Ni dopant at the fcc-Cu Σ27[1-10](115) STGB, substituting for Cu 0.7 Å from the boundary plane, one solute atom per 1.00 nm² / r2SCAN (remark: this method missed its lab check) / segregation energy from a substitutional site in bulk Cu (negative if bound) 0.01 eV